Simulation summary

formula & symmetry & method & average Bi nearest-neighbor distance [angstrom] & average Sb nearest-neighbor distance [angstrom] \\
\hline
BiSb$_3$O$_2$Se$_4$ & Cm, No. 8 & r²SCAN & 2.291 & 2.176 \\